Calculated properties

Task: estimate the r²SCAN result for an O atom (bonded to 2 In and 1 Zn; 3.46 Å from the defect) at an O vacancy holding one H (charge -1; as H on metal; the missing O was bonded to 2 In and 2 Zn; nearest metals In at 1.7 Å, Zn at 1.9 Å, In at 2.1 Å, Zn at 2.4 Å and Ga at 3.4 Å) in melt-quenched amorphous InGaZnO4 (quench rate 3 K/ps) (remark: not checked against measurements; a learned potential made the glass; it may ionize in a larger cell; metals trap two of the electrons, and in HSE06 such forms are almost never as stable as charge +1; without the cell's charged background, about 0.2 eV higher per unit of positive charge; with the core hole its sign may differ).
Answer: ΔEB(O 1s, initial state) with respect to the pristine-film O average -0.41 eV and initial-state ΔBE(O 1s) vs. the same atom without the defect -0.01 eV

Q: What does r²SCAN give for an O atom (bonded to 2 In and 1 Ga; 3.11 Å from the defect) at interstitial H (charge +1; as a hydroxyl; nearest metals Ga at 2.6 Å, In at 2.7 Å, In at 2.7 Å, Zn at 3.2 Å and Ga at 3.2 Å) in amorphous In-Ga-Zn oxide (In:Ga:Zn = 2:3:1) (remark: not checked against measurements; a learned potential made the glass; includes a lasting rearrangement of the glass; without the cell's charged background, about 0.2 eV higher per unit of positive charge; with the core hole its sign may differ)?
A: The ΔEB(O 1s, initial state) with respect to the pristine-film O average is 0.11 eV and the initial-state ΔBE(O 1s) vs. the same atom without the defect is 0.11 eV.

Q: What does r²SCAN give for an O atom (bonded to 1 In, 1 Ga and 1 Zn; 2.90 Å from the defect) at an O vacancy holding one H (charge -1; as H on metal; the missing O was bonded to 1 In and 2 Ga; nearest metals Ga at 1.9 Å, In at 2.0 Å, Ga at 2.5 Å, Zn at 2.7 Å and In at 3.1 Å) in amorphous In-Ga-Zn oxide (In:Ga:Zn = 1:2:1) (remark: not checked against measurements; a learned potential made the glass; metals trap two of the electrons, and in HSE06 such forms are almost never as stable as charge +1; includes a lasting rearrangement of the glass; without the cell's charged background, about 0.2 eV higher per unit of positive charge; with the core hole its sign may differ)?
A: The ΔEB(O 1s, initial state) with respect to the pristine-film O average is -0.48 eV and the initial-state ΔBE(O 1s) vs. the same atom without the defect is -0.09 eV.

Task: estimate the r²SCAN result for an O atom (neighbours Zn at 1.96 Å (which has 4 O), Zn at 2.01 Å (4 O), Zn at 2.03 Å (4 O), In at 2.14 Å (5 O)) in a-InZnO (In:Zn = 1:3) (undefected host, quenched structure no. 7) (remark: not checked against measurements; a learned potential made the glass).
Answer: ΔEB(O 1s, initial state) with respect to the pristine-film O average 0.51 eV

Task: estimate the r²SCAN result for an O atom (bonded to 4 Zn; 2.91 Å from the defect) at an O vacancy holding two H (charge 0; as two H on metals; the missing O was bonded to 1 In and 3 Zn; nearest metals Zn at 1.8 Å, In at 1.8 Å, Zn at 2.2 Å, Zn at 2.7 Å and In at 3.2 Å) in a-InZnO (In:Zn = 1:2) (remark: not checked against measurements; a learned potential made the glass; with the core hole its sign may differ).
Answer: ΔEB(O 1s, initial state) with respect to the pristine-film O average -0.09 eV and initial-state ΔBE(O 1s) vs. the same atom without the defect -0.28 eV

Q: What does r²SCAN give for an O atom (bonded to 2 In and 1 Zn; to 2 In and 2 Zn without the defect; 2.91 Å from the defect) at an O vacancy holding two H (charge +2; as one H on metal and a hydroxyl; the missing O was bonded to 4 Zn; nearest metals Zn at 1.7 Å, Zn at 2.0 Å, Zn at 2.2 Å, Zn at 2.6 Å and In at 3.1 Å) in a-InZnO (In:Zn = 1:5) (remark: not checked against measurements; a learned potential made the glass; includes a lasting rearrangement of the glass; without the cell's charged background, about 0.2 eV higher per unit of positive charge; with the core hole its sign may differ)?
A: The ΔEB(O 1s, initial state) with respect to the pristine-film O average is 0.37 eV and the initial-state ΔBE(O 1s) vs. the same atom without the defect is -0.20 eV.

Q: What does r²SCAN give for an O atom (of a hydroxyl; neighbours In at 2.14 Å (which has 5 O), In at 2.30 Å (5 O), In at 2.34 Å (5 O); H at 0.991 Å; 0.99 Å from the defect) at an O vacancy holding two H (charge +2; as one H on metal and a hydroxyl; the missing O was bonded to 4 In; nearest metals In at 2.1 Å, In at 2.3 Å, In at 2.5 Å, In at 2.6 Å and Ga at 3.3 Å) in non-crystalline In–Ga–Zn oxide with [In]:[Ga]:[Zn] = 4:1:1 (remark: not checked against measurements; a learned potential made the glass; without the cell's charged background, about 0.2 eV higher per unit of positive charge; with the core hole its sign may differ)?
A: The ΔEB(O 1s, initial state) with respect to the pristine-film O average is 1.09 eV and the initial-state ΔBE(O 1s) vs. the same atom without the defect is 1.37 eV.

Q: What does r²SCAN give for an O atom (bonded to 3 In and 1 Zn; 3.32 Å from the defect) at interstitial H (charge +1; as a hydroxyl; nearest metals In at 2.6 Å, In at 2.7 Å, In at 2.7 Å, In at 2.8 Å and In at 2.9 Å) in amorphous In-Zn oxide (In:Zn = 1:1) (remark: not checked against measurements; a learned potential made the glass; without the cell's charged background, about 0.2 eV higher per unit of positive charge; with the core hole its sign may differ)?
A: The ΔEB(O 1s, initial state) with respect to the pristine-film O average is 0.56 eV and the initial-state ΔBE(O 1s) vs. the same atom without the defect is 0.09 eV.

Task: estimate the r²SCAN result for an O atom (bonded to 2 In and 1 Ga; 2.68 Å from the defect) at an O vacancy holding one H (charge +1; as H on metal; the missing O was bonded to 3 In and 1 Ga; nearest metals Ga at 1.9 Å, In at 2.3 Å, In at 2.6 Å, In at 2.7 Å and Ga at 3.6 Å) in a-InGaO (In:Ga = 1:1) (remark: not checked against measurements; a learned potential made the glass; without the cell's charged background, about 0.2 eV higher per unit of positive charge; with the core hole its sign may differ).
Answer: ΔEB(O 1s, initial state) with respect to the pristine-film O average -0.19 eV and initial-state ΔBE(O 1s) vs. the same atom without the defect 0.17 eV

Task: estimate the r²SCAN result for an O atom (of a hydroxyl; neighbours Ga at 1.84 Å (which has 5 O), Zn at 1.93 Å (4 O); H at 0.993 Å; 0.99 Å from the defect) at interstitial H (charge +1; as a hydroxyl; nearest metals Zn at 2.5 Å, Ga at 2.5 Å, Ga at 2.6 Å, Zn at 2.6 Å and Ga at 2.7 Å) in non-crystalline In–Ga–Zn oxide with [In]:[Ga]:[Zn] = 1:4:1 (remark: not checked against measurements; a learned potential made the glass; without the cell's charged background, about 0.2 eV higher per unit of positive charge; with the core hole its sign may differ).
Answer: ΔEB(O 1s, initial state) with respect to the pristine-film O average 0.05 eV and initial-state ΔBE(O 1s) vs. the same atom without the defect 0.89 eV

Q: What does r²SCAN give for an O atom (bonded to 1 In, 2 Ga and 1 Zn; 2.99 Å from the defect) at an O vacancy with one H 2.9 Å away (charge -1; as H on metal; the missing O was bonded to 1 Ga and 2 Zn; the metals nearest to the vacant site are Ga at 1.5 Å, Zn at 1.7 Å, Zn at 1.8 Å, Zn at 2.7 Å and Ga at 3.3 Å) in non-crystalline In–Ga–Zn oxide with [In]:[Ga]:[Zn] = 1:3:6 (remark: not checked against measurements; a learned potential made the glass; metals trap two of the electrons, and in HSE06 such forms are almost never as stable as charge +1; without the cell's charged background, about 0.2 eV higher per unit of positive charge; with the core hole its sign may differ)?
A: The ΔEB(O 1s, initial state) with respect to the pristine-film O average is 0.14 eV and the initial-state ΔBE(O 1s) vs. the same atom without the defect is -0.17 eV.

Task: estimate the r²SCAN result for an O atom (bonded to 3 In and 1 Zn; 2.63 Å from the defect) at an O vacancy with one H 3.4 Å away (charge -1; as H on metal; the missing O was bonded to 3 In and 1 Zn; the metals nearest to the vacant site are In at 1.7 Å, In at 2.0 Å, In at 2.4 Å, In at 2.5 Å and Zn at 3.7 Å) in a-InZnO (In:Zn = 5:1) (remark: not checked against measurements; a learned potential made the glass; the structure isn't a minimum in HSE06; it may ionize in a larger cell; metals trap two of the electrons, and in HSE06 such forms are almost never as stable as charge +1; without the cell's charged background, about 0.2 eV higher per unit of positive charge; with the core hole its sign may differ).
Answer: ΔEB(O 1s, initial state) with respect to the pristine-film O average 0.28 eV and initial-state ΔBE(O 1s) vs. the same atom without the defect 0.13 eV

Task: estimate the r²SCAN result for an O atom (of a hydroxyl; neighbours In at 2.21 Å (which has 6 O), In at 2.23 Å (6 O), In at 2.29 Å (6 O); H at 0.972 Å; 0.97 Å from the defect) at interstitial H (charge +1; as a hydroxyl; nearest metals In at 2.6 Å, In at 2.6 Å, In at 2.6 Å, Ga at 2.7 Å and In at 2.8 Å) in non-crystalline In–Ga–Zn oxide with [In]:[Ga]:[Zn] = 3:1:1 (remark: not checked against measurements; a learned potential made the glass; includes a lasting rearrangement of the glass; without the cell's charged background, about 0.2 eV higher per unit of positive charge; with the core hole its sign may differ).
Answer: ΔEB(O 1s, initial state) with respect to the pristine-film O average 0.98 eV and initial-state ΔBE(O 1s) vs. the same atom without the defect 1.32 eV

Q: What does r²SCAN give for an O atom (neighbours Ga at 1.87 Å (which has 4 O), In at 2.08 Å (5 O), In at 2.11 Å (5 O)) in amorphous In-Ga oxide (In:Ga = 1:2) (defect-free, quenched sample 8) (remark: not checked against measurements; a learned potential made the glass)?
A: The ΔEB(O 1s, initial state) with respect to the pristine-film O average is -0.04 eV.

Q: What does r²SCAN give for an O atom (neighbours Ga at 1.83 Å (which has 4 O), Ga at 1.89 Å (4 O), Ga at 1.94 Å (5 O)) in glassy Ga2O3 (undefected host, quenched structure no. 6) (remark: not checked against measurements; a learned potential made the glass)?
A: The ΔEB(O 1s, initial state) with respect to the pristine-film O average is 0.42 eV.

Q: What does r²SCAN give for an O atom (bonded to 2 Ga and 1 Zn; to 2 Ga and 2 Zn without the defect; 3.60 Å from the defect) at interstitial H (charge +1; as a hydroxyl; nearest metals Zn at 2.4 Å, Zn at 2.4 Å, Zn at 2.6 Å, Ga at 2.7 Å and Zn at 2.7 Å) in a-GaZnO (Ga:Zn = 1:1) (remark: not checked against measurements; a learned potential made the glass; includes a lasting rearrangement of the glass; without the cell's charged background, about 0.2 eV higher per unit of positive charge; with the core hole its sign may differ)?
A: The ΔEB(O 1s, initial state) with respect to the pristine-film O average is -0.22 eV and the initial-state ΔBE(O 1s) vs. the same atom without the defect is -0.24 eV.